Computed values

| compound | space group | theory | result |
|---|---|---|---|
| CdZnAt₄ | No. 17 | r2SCAN+D3(BJ) | volume 42.0 Å³/atom |
| Mn5Fe3N2 | I4/mmm | r2SCAN | formation energy -0.23 eV/atom |